[HSE06 ΔSCF on r2SCAN geometries] sapphire (Al2O3), vacancy-vacancy pair (V_O–V_O), charge -2, atom: Al with 3 O at 1.92 to 2.16 Å and 1 Al at 2.40 Å, 1.3 Å from the defect (remark: such values missed their lab check, which had only other elements): Al 2p core-electron binding energy shift (ΔCEBE) relative to the pristine lattice = -3.19 eV
[HSE06 ΔSCF] Al2O3 on In0.5Ga0.5As(110), Al atom (bonded to 4 O at 1.75 to 1.79 Å; 5.6 Å into the amorphous Al2O3 from the interface) in a stack (remark: atoms' shifts narrowly missed their lab check; one small model of the interface; the alloy is an ordered stand-in; the frozen core made Al's shifts 12% off in test molecules): Al 2p binding energy shift relative to the average inside the amorphous Al2O3 = 0.18 eV
[PBEsol ΔSCF on HSE06 geometries] amorphous InGaZnO4 capped with amorphous Al2O3, Al atom (bonded to 1 F at 1.73 Å and 3 O at 1.74 to 1.75 Å; bonded to the added F; 3.7 Å into the amorphous Al2O3 from the interface) at an O vacancy with added F (charge +1; 2.3 Å into the amorphous Al2O3 from the interface) in a stack (remark: atoms' shifts narrowly missed their lab check; one small model of the interface; the frozen core made Al's shifts 12% off in test molecules): Al 2p binding energy shift with respect to the same atom without the defect = 0.64 eV, Al 2p initial-state shift referenced to the same atom without the defect = 0.52 eV, final-state contribution to the Al 2p core-level shift relative to the same atom without the defect = 0.12 eV
[PBEsol ΔSCF on r2SCAN geometries] metal-insulator-metal stack (amorphous Al2O3, TiN(001) electrodes), Al atom (bonded to 5 O at 1.80 to 2.06 Å and 1 N at 2.06 Å; 2.1 Å into the amorphous Al2O3 from the electrode's outer plane) in a stack (remark: atoms' shifts narrowly missed their lab check; one small model of the interface; the stack has a lower, rebuilt form; the shift's zero is unsure by a few tenths of an eV; the frozen core made Al's shifts 12% off in test molecules): Al 2p binding energy shift relative to the average in amorphous Al2O3 at 3 to 5.5 Å from the metal = -0.91 eV, Al 2p core-level shift in the initial-state approximation with respect to the mean line in the amorphous Al2O3 between 3 and 5.5 Å from the metal = -0.53 eV, final-state contribution to the Al 2p core-level shift relative to the mean line in amorphous Al2O3 3 to 5.5 Å from the metal = -0.38 eV
[HSE06 ΔSCF on r2SCAN geometries] wurtzite AlN, N-site O, charge -1, atom: Al with 1 O at 1.74 Å and 3 N at 1.87 to 1.89 Å, 1.7 Å from the defect (remark: such values missed their lab check, which had only other elements): Al 2p core-electron binding energy shift (ΔCEBE) relative to the pristine lattice = -0.39 eV
[PBEsol ΔSCF on HSE06 geometries] Al0.25Ga0.75N(0001)–Al2O3 interface structure, Al atom (bonded to 4 O at 1.74 to 1.79 Å; 2.2 Å from the defect's centre; 4.8 Å into the amorphous Al2O3 from the interface at the Ga face (0001) of Al0.25Ga0.75N) at an O vacancy (charge +2; 3.9 Å into the amorphous Al2O3 from the interface at the N face (000-1) of Al0.25Ga0.75N) in a stack (remark: atoms' shifts narrowly missed their lab check; one small model of the interface; the glass has partly ordered; includes a wider rearrangement of the stack; atoms move off their sites; the frozen core made Al's shifts 12% off in test molecules; includes this model's interface dipole): Al 2p XPS chemical shift relative to the average binding energy inside defect-free Al0.25Ga0.75N = 1.62 eV, initial-state contribution to the Al 2p core-level shift relative to the mean line position inside defect-free Al0.25Ga0.75N = 0.92 eV, screening contribution to the Al 2p core-level shift, referenced to the average inside the Al0.25Ga0.75N without the defect = 0.70 eV
[r2SCAN ΔSCF] monoclinic HfO2 (space group P21/c), Al on Hf's site next to Sn on Hf's site, charge -3, atom: Al with 6 O at 1.84 to 2.17 Å, part of the defect (remark: such values missed their lab check, which had only other elements): ΔE_B(Al 2p) relative to Al_Hf (q = -1) = -0.65 eV, Al 2p initial-state CLS vs. Al_Hf (q = -1) = -0.63 eV, final-state contribution to the Al 2p core-level shift relative to Al on the Hf site in charge state -1 = -0.02 eV
[r2SCAN ΔSCF on HSE06 geometries] amorphous Al2O3 capped with amorphous ZrO2, Al atom (bonded to 4 O at 1.81 to 1.97 Å; 1.6 Å from the defect's centre; 2.0 Å into the amorphous Al2O3 from the interface) at an O vacancy (charge 0; 0.3 Å into the amorphous Al2O3 from the interface) in a stack (remark: atoms' shifts narrowly missed their lab check; one small model of the interface; the frozen core made Al's shifts 12% off in test molecules): Al 2p chemical shift from the average binding energy in the bulk-like region of the amorphous Al2O3 in the absence of the defect = -0.61 eV
[r2SCAN ΔSCF] wurtzite GaN, Al-F pair (Al_Ga–F_i), charge +1, atom: Al with 1 F at 1.79 Å and 3 N at 1.85 to 1.87 Å, part of the defect (remark: such values missed their lab check, which had only other elements): ΔE_B(Al 2p) relative to Al_Ga (q = 0) = 1.03 eV, Al 2p initial-state CLS vs. Al_Ga (q = 0) = 0.99 eV, final-state contribution to the Al 2p core-level shift relative to Al on the Ga site in charge state 0 = 0.04 eV
[r2SCAN ΔSCF] InGaZnO4 (space group P2/m), Al on Ga's site next to Li on Zn's site, Ga and Zn ordered in rows, charge -1, atom: Al with 5 O at 1.80 to 1.98 Å, part of the defect (remark: such values missed their lab check, which had only other elements): ΔE_B(Al 2p) relative to Al_Ga (q = 0) = -0.47 eV, Al 2p initial-state CLS vs. Al_Ga (q = 0) = -0.48 eV, final-state contribution to the Al 2p core-level shift relative to Al on the Ga site in charge state 0 = 0.01 eV
[HSE06 ΔSCF on r2SCAN geometries] HfZrO4 (space group Pc), Al on Zr's site next to interstitial H, polar orthorhombic phase, Hf and Zr in alternate (001) planes, charge 0, atom: Al with 6 O at 1.88 to 2.02 Å, part of the defect (remark: such values missed their lab check, which had only other elements): ΔE_B(Al 2p) relative to Al_Hf (q = -1) = 0.01 eV
[r2SCAN ΔSCF on HSE06 geometries] amorphous InGaZn4O7 capped with amorphous Al2O3, Al atom (bonded to 4 O at 1.79 to 2.08 Å and 1 H at 1.79 Å; bonded to the added H; 0.3 Å into the amorphous InGaZn4O7 from the interface) at an O vacancy with added 2 H (charge +2; 1.2 Å into the amorphous Al2O3 from the interface) in a stack (remark: atoms' shifts narrowly missed their lab check; one small model of the interface; includes a wider rearrangement of the stack; the frozen core made Al's shifts 12% off in test molecules): Al 2p binding energy shift with respect to the same atom without the defect = 0.67 eV